Simulation summary

With r2SCAN+rVV10, we obtain for tetragonal-phase ZrO₂ (P42/nmc) with substitutional nitrogen on 3.12% of the anion sublattice and 1.56% of oxygen sites left empty as compensating vacancies (in its most stable orientation for a coherent match to the (001) plane of the polar polymorph under -2% biaxial strain, Zr₃₂O₆₁N₂ supercell) an average bond length of N of 2.163 Å.